HSE06@PBE gives a Ga2AlAs3(100) slab (space group Imm2, #44) (thickness t = 10.0 Å) a calculated E_gap of 1.40 eV.

r²SCAN+D3(BJ) gives a sheet of CuSnO2 (space group P4mm) (1 layer) (remark: doubtful) a work function of 5.11 eV.